At the r²SCAN+U level, MnCrSb2O8 (space group Cmmm) (at 300 K) shows a median phonon MFP for thermal transport of 49 nm, a median vg of heat-carrying phonons of 3.8 km/s and a thermal-conductivity-weighted median phonon lifetime of 13 ps.
At the r2SCAN level, BCu2InS4 (space group I-4) shows a frequency-pressure slope of the highest phonon mode of 8.4 cm-1/GPa, a mode gamma of the highest-energy phonon of 1.33, a smallest Gruneisen parameter of phonon modes at 50 cm-1 and above of 0.4 and a volumetric elastic modulus of 92 GPa.
According to r²SCAN+SOC, Al2Ru3Si3 (space group P-1) (remark: The undoped crystal's own electrons and holes change the coefficient by 10 μV/K or more up to 10¹⁸ per cm³ at 300 K, up to 10¹⁹ at 600 K and up to 10²⁰ at 900 K, and the second set's often at heavier doping and lower temperature too. Those values hang on the gap, and on giving electrons and holes the same relaxation time. HSE06 gives these bands a gap of 0.60 eV) has an undoped electrical conductivity over relaxation time at 300 K of 0.040 ×10¹⁸ per Ω m s, an undoped electrical conductivity over relaxation time at 600 K of 0.77 ×10¹⁸ per Ω m s and an undoped electrical conductivity over relaxation time at 900 K of 2.8 ×10¹⁸ per Ω m s.
According to r2SCAN, BaZnGeSe4 (space group Ama2) has a powder SHG coefficient of 22.8 pm/V, a maximum second-order NLO coefficient d for co-polarized fundamental and SH waves of 31.9 pm/V and a Miller δ of 0.226 pm/V.
According to r²SCAN+rVV10, AsCsMn (space group P4/nmm) has a root-mean-square displacement of Cs along one axis at 298 K of 0.128 Å, a root-mean-square displacement of Mn along one axis at 298 K of 0.104 Å and a root-mean-square displacement of As along one axis at 298 K of 0.102 Å.
At the r2SCAN level, beta-osmium tetraphosphide (space group P-1) shows a calculated minimum direct band gap with spin-orbit coupling of 1.56 eV. In experiments on it, the band gap is 0.6 eV (h, triclinic, powder, 450 to 500 K, thermal gap, twice the resistivity activation energy, resistivity vs temperature).
At the HSE06 level, BCo3O5 (space group Pbam) shows a high-frequency relative permittivity of 4.81, an optical index n of 2.19, an optical birefringence of 0.128, a below-gap reflectance of 0.140 and an electronic polarizability volume of 11.1 Å³ per formula unit.
At the r²SCAN+U level, MnO6Si2Zn (space group C2/c) (at 600 K) shows an a-axis κph within one 100 nm crystallite of 1.9 W/mK, a lattice thermal conductivity along the b axis within a single 100 nm grain of 1.8 W/mK and a c-axis lattice thermal conductivity of a single 100 nm grain of 4.0 W/mK.
At the r2SCAN level, LaRh2Si2 (space group I4/mmm) shows a Tc with μ* = 0.10 of 1.2 K and a Tc with μ* = 0.16 of 0.22 K.
According to r2SCAN, MgPt5P (space group P4/mmm) has a Tc with μ* = 0.10 of 0.00 K and a Tc with μ* = 0.16 of 0.00 K.
According to r²SCAN+U, MnTi4(PO4)6 (space group R-3) has a frequency-pressure slope of the highest phonon mode of 5.0 cm-1/GPa, a mode gamma of the highest-energy phonon of 0.45, a smallest Gruneisen parameter of phonon modes at 50 cm-1 and above of -8.4 and a volumetric elastic modulus of 113 GPa.
At the r2SCAN level, RbEr2Cu3S5 (space group Cmcm) shows a root-mean-square displacement of Rb along one axis at 0 K of 0.050 Å, a root-mean-square displacement of Er along one axis at 0 K of 0.034 Å, a root-mean-square displacement of Cu along one axis at 0 K of 0.056 Å and a root-mean-square displacement of S along one axis at 0 K of 0.050 Å.
According to r²SCAN+rVV10, K3S6ScY2 (space group C2/m) has a first moment of the normalized potassium partial phonon density of states of 133 1/cm, a first moment of the normalized yttrium partial phonon density of states of 150 1/cm, a first moment of the normalized scandium partial phonon density of states of 199 1/cm and a first moment of the normalized sulfur partial phonon density of states of 224 1/cm.
According to r²SCAN+SOC, hole carriers in Au3Sb4Y3 (space group I-43d) (remark: The undoped crystal's own electrons and holes change the coefficient by 10 μV/K or more up to 10¹⁸ per cm³ at 600 K and up to 10¹⁹ at 900 K, and the second set's often at heavier doping and lower temperature too. Those values, of which some even have their sign reversed, hang on the gap, and on giving electrons and holes the same relaxation time. r2SCAN usually makes a gap too narrow. HSE06 gives these bands a gap of 0.86 eV) has a maximum S²σ/τ at 300 K of 14 ×10¹⁰ W/(m K² s), a maximum S²σ/τ at 600 K of 29 ×10¹⁰ W/(m K² s) and a maximum S²σ/τ at 900 K of 35 ×10¹⁰ W/(m K² s).
According to PBEsol+SOC, hafnium (space group P63/mmc) has an a-axis resistivity at 300 K of 56 uOhm cm and a resistivity ρc at T = 300 K of 62 uOhm cm. Experimentally, Hf (hexagonal, P63/mmc) has a resistivity of 32 μΩ cm (single crystal, in the basal plane, 273 K) and a resistivity of 32.7 μΩ cm (single crystal, along c, 273 K).
According to r²SCAN+SOC, CsCl-type TlI (space group Pm-3m) (remark: The undoped crystal's own electrons and holes change the coefficient by 10 μV/K or more up to 10¹⁸ per cm³ at 900 K, and the second set's often at heavier doping and lower temperature too. Those values hang on the gap, and on giving electrons and holes the same relaxation time. r2SCAN usually makes a gap too narrow. HSE06 gives these bands a gap of 1.26 eV) has an undoped electrical conductivity over relaxation time at 600 K of 0.00040 ×10¹⁸ per Ω m s and an undoped electrical conductivity over relaxation time at 900 K of 0.022 ×10¹⁸ per Ω m s.